DFT results

crystal & space group & system & method & remark & result \\
\hline
C$_{12}$H$_{12}$F$_4$CuN$_2$ & P$\bar{1}$ & - & rVV10 & doubtful: two programs disagree under rVV10 & largest local magnetic moment (spin contribution) 0.681 Bohr magnetons \\
C14H26PdO6 & P-1 & - & rVV10 & - & average volume per atom 9 Å^3/atom \\
CoWAs$_2$ & P6$_3$/mmc & - & MACE-MPA-0 (machine-learned potential) & - & second-order elastic constant C$_{44}$ 119.9 GPa; ν$_{VRH}$ 0.314; v$_L$ (polycrystal) 4.943 km s⁻¹; transverse sound velocity v$_t$ of the polycrystalline aggregate 2.572 km s⁻¹; Debye characteristic temperature from elastic data 347.3 K \\
CoPtAl$_2$ & P2$_1$ & uniaxial [100] strain of +0.75% & PBEsol & - & unit-cell edge length a 4.750 Å; length of lattice vector b 4.738 Å; c 4.714 Å; density 9.642 g/cm³; nearest-neighbor distance averaged over all atoms 2.432 Å; min. Co–1NN distance 2.410 Å \\
Ba$_6$Re$_2$N$_6$O & R$\bar{3}$ & - & MS-PBEl & doubtful: it includes the strain energy of another functional's geometry & formation energy from the elements -0.8 eV/atom \\
MgScAlHfO$_6$ & R3 & - & PBEsol & - & effective mass of electrons 1.80 mₑ \\
CsCrS$_2$O$_8$ & P$\bar{3}$ & - & OFR2 & doubtful & direction-averaged hole mass m$_h$ (harmonic mean) 8.037 mₑ \\
Au$_2$Cu$_3$ & R$\bar{3}$m & - & EAM (force field) & - & average volume per atom 14 Å^3/atom \\
La$_4$AsPTe$_2$ & Pmm2 & -3% isotropic strain within the (001) plane & HSE06 & - & calculated VBM–CBM gap 0.0 eV \\
Cd$_4$Bi$_3$SbO$_{14}$ & C2/m & - & PBEsol & - & formation energy from the elements -1.1 eV/atom \\
IrNiPd4 & Amm2 & +1.5% biaxial (001) strain at constant perpendicular cell length & PBEsol & - & total magnetic moment per atom 0.3 μB/atom \\
MgAgAs-type TiPtGe & - & uniaxial [110] strain of +0.75% & rSCAN & - & average volume per atom 18 Å^3/atom \\